HSE06 ΔSCF on r2SCAN geometries predicts that a defect pair of substitutional Li on the Al site and interstitial H in AlN (charge -1, atom: N with 1 H at 1.02 Å and 3 Al at 1.89 Å, 1.0 Å from the defect) (remark: such values missed their lab check) has a ΔEB(N 1s) relative to the perfect crystal of 0.60 eV.

r2SCAN ΔSCF on r2SCAN+rVV10 geometries gives an N atom (bonded to 2 C and Si, and to Hf of the surface) of intact adsorbed SiH2(NMe2)2 on hydroxyl-covered monoclinic HfO2(-111) with OH densities of 2.3 nm⁻² (terminal) and 2.3 nm⁻² (bridging) (surface coverage 0.76 nm⁻²) (remark: not checked against measurements; a bond of the surface opens) a core-level N 1s binding-energy shift (relative to N bonded to 2 C and Si in gaseous SiH2(NMe2)2) of -0.19 eV, an initial-state part of the N 1s shift (relative to N bonded to 2 C and Si in gaseous SiH2(NMe2)2) of 1.33 eV and a final-state (screening) part of the N 1s shift (relative to N bonded to 2 C and Si in gaseous SiH2(NMe2)2) of -1.52 eV.

PBEsol ΔSCF on r2SCAN+rVV10 geometries gives an N atom (in CH5InN; bonded to 2 H and In; accepting an H bond from O) of the adsorbed product of the step O-InMe2* + NH3 → O-InMe(NH2)* + CH4 (earlier: InMe3 binds at O-H and loses Me as CH4) on α-cristobalite SiO2(101) with 4.9 Q³ silanols/nm² (surface coverage 0.61 nm⁻²) (remark: not checked against measurements; the product may have lower forms) an EB(N 1s) − EB(N 1s of N bonded to 3 H in gas-phase NH3) of -1.12 eV.